| Crystal | Case | Functional | Remark | Si 2p3/2 binding energy (referenced to the vacuum level of the adsorbate-free surface, calibrated to one measured line) [eV] | Si 2p3/2 chemical shift referenced to the substrate's own Si 2p3/2 line [eV] |
|---|---|---|---|---|---|
| bare Si(100), with buckled dimers (p(2×2)) | surface Si atom (bonded to 3 Si, and to F of the adsorbate; 0.3 Å below the adsorbate-free surface's top heavy atom; one of 2 alike) beside reacted XeF2 (split into Xe (with no bond to the surface) and 2 × F (on Si)), coverage 0.85 per nm² | HSE06 ΔSCF on r2SCAN+rVV10 geometries | its lab check passed, but had no case like this; other products may be lower | 105.33 | 1.03 |
| amorphous SiO2 with 4.1 Si-CH3 per nm² | surface Si atom (bonded to 3 O, and to O of the adsorbate; 1.9 Å below the adsorbate-free surface's top heavy atom) beside reacted H2O2 (split into OH (on Si) and CH4O (with CH3 from the slab, with no bond to the surface)), coverage 0.69 per nm² | PBEsol ΔSCF on r2SCAN+rVV10 geometries | its lab check passed, but had no case like this; one small patch, and a learned potential made the glass; other products may be lower | 107.50 | -0.33 |